| Compound | Space group | System | Theory | Remark | Result |
|---|---|---|---|---|---|
| α-PbO2-type SnO2 | Pbcn | Lu substituting for Sn, 12.5% Lu | TASK | - | M_tot per cell 1 μB; highest spin magnetic moment among all atomic sites 0.162 μB |
| Al3Ti2 | I4/mmm | - | DFT-PBEsol | - | lowest optical-branch frequency at the BZ center (negative for an imaginary mode) 97.43 1/cm |
| Hf2CN | R3m | neutral vacant C site (Va_C), 28-site supercell | DFT-r2SCAN | - | average DOS within approximately ±0.4 eV of the Fermi level 0.379 states/eV per atom |
| Mo2W3GeSi9 | Fmm2 | - | DFT-r2SCAN | - | lattice parameter a 4.555 angstrom; length of lattice vector b 22.76 angstrom; length of lattice vector c 7.845 angstrom |
| AsSeCl | P3m1 | - | rev-vdW-DF2 | without LO-TO splitting | highest Γ-point phonon frequency 272 1/cm |
| ZnSrAsF(100) | P4/nmm | 8.1 Å thick layer | DFT-r2SCAN | - | IP 3.71 eV |
| Y2Pd2Cu3 | C2/m | (001) surface, 11.8 Å film | DFT (LDA) | doubtful: it includes the strain energy of another functional's geometry | surface energy 1.80 J/m² |
| Cd7Se2Te5 | R3m | Au substituting for Cd (site 4 of 7), 1 in 21 | r2SCAN+rVV10 | doubtful: it includes the strain energy of another functional's geometry | substitution energy 2.26 eV |
| NbTa2SbO10 | Cm | - | DFT-PBEsol | - | lattice parameter a 7.721 angstrom; length of lattice vector b 7.682 angstrom; length of lattice vector c 6.827 angstrom |
| Cs2K2HgSb2 | R-3m | (11-20) surface, 6.1 Å film | DFT-HSE06 | - | computed E_gap 1.15 eV |
| OsCl4 | Cmmm | - | r2SCAN+D3(BJ)-ATM | - | highest spin magnetic moment among all atomic sites 1.192 μB |
| In2ZnGeN4(100) | I-42m | 11.9 Å thick layer | DFT-HSE06 | - | electron affinity χ 5.97 eV |
| In2Sb2S3Te3 | Pm | - | rev-vdW-DF2 | - | volume 27.6 A^3/atom |
| In3AuCa3Ge2 | P31m | neutral vacant Ge site (Va_Ge), 27-site supercell | DFT-r2SCAN | - | average DOS within approximately ±0.4 eV of the Fermi level 0.235 states/eV per atom |
| ZrSSe | P2/m | neutral vacant S site (Va_S), 24-atom cell, μi = μi(pure element) | MS-PBEl | doubtful: it includes the strain energy of another functional's geometry | defect formation enthalpy ΔHf 2.88 eV |
| Zn3SSe2 | Cc | (010) surface, 11.8 Å film | DFT-r2SCAN | - | surface energy 0.48 J/m² |
| Bi2SSeTe | C2/m | - | r2SCAN+D3(BJ) | - | volume 30.2 A^3/atom |
| CrSi4P4 | P1 | neutral vacant P site (Va_P) (site 3 of 4), 36-site supercell | DFT (LDA) | - | average DOS within approximately ±0.4 eV of the Fermi level 0.248 states/eV per atom; spin polarization P close to the Fermi level -66.00 %; M_tot per cell 9.012 μB; highest spin magnetic moment among all atomic sites 2.741 μB |
| TlInSe | C2/m | (100) surface, 21.6 Å film | DFT-PBEsol | - | work function Φ 3.54 eV |
| Li2AgTlCl6 | R3 | Ge substituting for Tl, 1 in 4 | PBEsol+D3 | - | M_tot per cell 0.996 μB; highest spin magnetic moment among all atomic sites 0.244 μB |
| Zn8S3Se4Te | Pm | Br at the S position (Br_S) (site 1 of 3), 1/6 substitution | DFT-HSE06 | - | computed widest gap in the density of states around EF 1.815 eV; computed energy separation between the highest filled and lowest empty states 0.000 eV |
| Al2Rh3W(110) | P4/mmm | 12.1 Å thick layer | DFT-r2SCAN | - | work function Φ 4.72 eV |
| V2NiF12 | P-1 | neutral vacant vanadium site (Va_V), 45-atom cell, μi = μi(pure element) | rVV10 | doubtful: the run may have ended in a false, metastable or unconverged electronic or spin state | defect formation enthalpy ΔHf 17.66 eV |
| W2MoVO8 | - | (010) film, about 10 Å thick (on the ordered crystal's own axes) | DFT-r2SCAN | doubtful | net spin moment 0.02 μ_B/atom |
| KCs4H5(11-20) | R-3m | 4.3 Å thick layer | PET-OMat-S (machine-learned potential) | - | surface energy 0.15 J/m² |
| HfTlS2Cl(100) | P2_1/m | 16.0 Å thick layer | revTPSS | doubtful: it includes the strain energy of another functional's geometry | surface energy 0.13 J/m² |
| Al5In2P3Sb4 | Cm | neutral vacant Sb site (Va_Sb) (site 2 of 4), 42-atom cell, μi = μi(pure element) | PET-OMat-S (machine-learned potential) | - | defect formation enthalpy ΔHf 2.96 eV |
| GaRu3Ti2 | P-3m1 | - | r2SCAN+SOC | doubtful: it includes the strain energy of another functional's geometry | formation enthalpy -0.76 eV/atom |
| RuNb2(10-10) | P-3m1 | 15.6 Å thick layer | AM05 | - | average DOS within approximately ±0.2 eV of the Fermi level 0.744 states/eV per atom |
| TaHf3VS10 | P3m1 | neutral vanadium on the Hf site (site 1 of 3), 45-atom cell, μi = μi(pure element) | rVV10 | - | defect formation enthalpy ΔHf 2.45 eV |
| Ru4Zr5Sc | P4/mmm | Na at the Zr position (Na_Zr) (site 3 of 3), 1/20 substitution | DFT-r2SCAN | - | average DOS within approximately ±0.4 eV of the Fermi level 0.689 states/eV per atom |
| Tl2CSe2S | Cc | - | DFT-PBEsol | doubtful | effective mass of electrons 0.62 m₀ |